First-principles data

When a (010)-oriented film of PtNiSi2 (~12 Å thick, indexed on the ordered crystal's axes) is calculated with PBEsol, the computed bandgap energy is 0.00 eV.
We ran rev-vdW-DF2 on a 2D sheet of trigonal HfSTe in P3m1 (N = 2 layers) and found that its cleavage energy is 0.38 J/m².
When NbWSe4 in Cm is calculated with rev-vdW-DF2 (remark: doubtful: it includes the strain energy of another functional's geometry), the formation energy per atom is -0.68 eV per atom.
When a (110)-oriented film of CoFe (thickness of about 10 Å, with substitution of the outermost Fe by Ti) is calculated with PBE, the electronic DOS in a window of about ±0.2 eV centered on the Fermi energy is 0.769 states/eV per atom, the spin polarization near the Fermi level is -8.35 % and the maximum local spin moment is 2.838 Bohr magnetons.
We ran PBEsol on a neutral missing hafnium atom in tetragonal Rb2Hf2O5 in P4/mmm (vs. pure elements, 36 atoms/cell) and found that its E_f is 14.51 eV.
We ran r2SCAN+D3(BJ) on HfSnTeS3 in Pm and found that its ρ_calc is 5.595 g/cm^3, its mean nearest-neighbour (NN) spacing is 2.600 Å, its unit-cell edge length a is 6.337 Å, its unit-cell parameter b is 3.650 Å, its unit-cell parameter c is 6.687 Å and its β (conventional cell) is 90.61 deg.
We ran LDA on SnBiSbTe4 in R3m and found that its single-crystal elastic constant C33 is 55.75 GPa, its single-crystal elastic constant C44 is 39.26 GPa and its Poisson's ratio (Hill) is 0.235.
When zinc on the gallium site in monoclinic GaB2P3 in P2_1 (sublattice concentration 1/4) is calculated with PBE, the unit-cell edge length a is 3.301 Å, the unit-cell parameter b is 5.670 Å, the unit-cell parameter c is 9.283 Å, the mean distance between the dopant and its 4 nearest neighbours is 2.304 Å and the lattice volume change on a per-atom basis is -1.081 %.
We ran rev-vdW-DF2 on a neutral molybdenum-on-sulfur antisite defect in trigonal ordered W0.5Mo0.5S0.5Te1.5 in P3m1 (24 atoms per supercell) and found that its total spin magnetic moment of the cell is 0.055 Bohr magnetons and its maximum local spin moment is 0.027 Bohr magnetons.
When monoclinic TaZrS4 in P2/m is calculated with PET-MAD-S 1.6 (machine-learned potential) (remark: doubtful: it includes the strain energy of another functional's geometry), the formation energy per atom is -1.47 eV per atom.
When a (001)-oriented monoclinic ordered Zr0.5Ti0.5O2 surface in P2_1 (d_slab = 10.3 Å) is calculated with PBE+U, the specific surface energy is 2.17 J/m².
When cubic FeGeNi4O8 in F-43m is calculated with PBE (remark: not the ground state), the spin polarization near the Fermi level is 32.31 %.